1. outward diffusion of C at the Al-terminated θ-CuAl2(001) surface, 1.4 C atoms/nm², from its most stable site 2.15 to 4.3 Å deep to that up to 2.15 Å deep: BEEF-vdW on rescaled rev-vdW-DF2 geometries (remark: not checked against measurements) overall energy barrier without zero-point correction 0.53 eV
2. Mo(110) with 3.6 F per nm² on its terrace, etch step *MoO2 + *F → MoO2F(g) (the Mo is an adatom, and takes F from the terrace), 1.12 nm² cell: RPBE//r2SCAN+rVV10 (remark: not checked against measurements; a higher saddle may lie on the way; the open-shell product is less sure) effective activation energy Ea,eff (largest uphill climb from any state to a later one, desorption included) 3.45 eV
3. outward transport of hydrogen atoms at the Al3Ta (110) facet terminated by aluminum, the most weakly bound atom of an adsorbed layer of 10.0 H atoms/nm² (7 per cell), with the others left on the surface, from its most stable site up to 2.15 Å deep to that on the surface: rev-vdW-DF2 (remark: not checked against measurements) overall energy barrier without zero-point correction 0.20 eV, ZPE(TS) − ZPE(IS) -0.02 eV, frequency prefactor evaluated at 300 °C 9.1e+12 s⁻¹
4. H-terminated Si(111) with one H per top-layer Si atom, etch step (*Si)SiHCl2 + H(g) → *Si• + SiH2Cl2(g) (H• breaking the last Si-Si back bond), 1.15 nm² cell: HSE06-D3(BJ)//r2SCAN+rVV10 (remark: this method missed its lab check on barriers; no saddle was found; semilocal DFT tends to lower or remove radicals' barriers) effective activation energy Ea,eff (largest uphill climb from any state to a later one, desorption included) 0.43 eV